Calculated properties

| Crystal | Symmetry | Case | Theory | Remark | Net moment [μB/atom] | experiment |
|---|---|---|---|---|---|---|
| C1 Fe1 V1 | P3m1, No. 156 | - | GGA-PBE | - | 0.3 | - |
| Mg2VO4 | Fd-3m | spins alternating (001) planes | r²SCAN | - | 0.0 | - |
| O3 Ru1 V1 | R3c, No. 161 | - | GGA-PBE | - | 0.2 | - |
| C15 ScCo₂ | - | - | PBE+rVV10L | - | 0.6 | - |
| Fe1 Pt2 | I4/mmm, No. 139 | - | PW91 | - | 1.2 | - |
| Eu1 Mg1 | Pm-3m, No. 221 | -3% strain along [001], no Poisson relaxation | GGA-PBE | - | 3.6 | - |
| Cr1 O6 Rb1 S2 | P6₃mc, No. 186 | - | PBE+U | - | 0.3 | - |
| Mn4B6O15 | P1 | - | PBE+U | - | 0.0 | - |
| Se8 Ta3 V1 | - | atomically thin sheet | r²SCAN | doubtful | 0.1 | - |
| Li3Ca2Ni | P63/mmc | - | GGA-PBE | - | 0.0 | - |
| Ba1 Mn1 O3 | P6₃mc, No. 186 | ferromagnetically ordered | GGA-PBEsol | - | 0.6 | - |
| Cu1 F8 Na4 Pd1 | P-1, No. 2 | -1.6% (100) biaxial strain | GGA-PBEsol | - | 0.1 | - |
| Co3 Pd1 | R-3m, No. 166 | -2.25% (0001) biaxial strain | GGA-PBEsol | - | 1.3 | - |
| Mn1 Se1 Te1 Zn1 | Pm, No. 6 | - | GGA-PBEsol | - | 0.0 | - |
| RuFe2Ni | P4/mmm | +2% uniaxial strain along [001] | r²SCAN | - | 1.9 | - |
| Na3CdNi2F9 | P4/mmm | - | r²SCAN | - | 0.0 | - |
| Al7 Co2 Cu3 Ru2 | P4mm, No. 99 | - | r²SCAN | - | 0.0 | - |
| Cl1 Co1 I1 | - | atomically thin sheet | GGA-PBEsol | - | 0.9 | - |
| Au1 Co9 In2 | Cmmm, No. 65 | at a pressure of 6 GPa | DFT-LDA | - | 1.1 | - |
| Mn1 S8 Ta4 | P6₃/mmc, No. 194 | +2.4% (0001) biaxial strain | GGA-PBE | - | 0.3 | - |
| Ag1 Co1 | P3m1, No. 156 | - | GGA-PBEsol | - | 0.8 | - |
| Ni | - | - | revPBE | - | 0.6 | saturation moment per atom = 0.61 μB (fcc) |
| rutile CrO₂ | - | +1% uniaxial strain parallel to [001] | DFT-LDA | - | 0.7 | unstrained CrO2 (rutile, P42/mnm): saturation moment per atom = 0.67 μB (0 K) |
| Fe1 Pd1 | R-3m, No. 166 | - | r²SCAN | - | 1.7 | Fe1 Pd1 (disordered fcc, Fm-3m): saturation moment per atom = 1.5 μB (298 K, atomically disordered) |